CuInP2Se6 monolayer with the CuInP2S6 prototype structure, under -2% biaxial strain, relaxed from a polar initial structure, polarization up / r2SCAN+rVV10 (remark: this method missed its lab check) / height of the mobile cation above the layer's middle 1.257 Å
a CuInP2S6-type monolayer of CuGaP2S6, relaxed from a polar start, dipole pointing up / r2SCAN+rVV10 (remark: this method missed its lab check; another form is lower than the polar one) / height of the mobile cation above the layer's middle 1.323 Å
AgSbP2Se6 monolayer with the CuInP2S6 prototype structure, down-polarized, optimized from a polar initial structure / r2SCAN+rVV10 (remark: this method missed its lab check; it has no polar well) / height of the mobile cation above the layer's middle -0.003 Å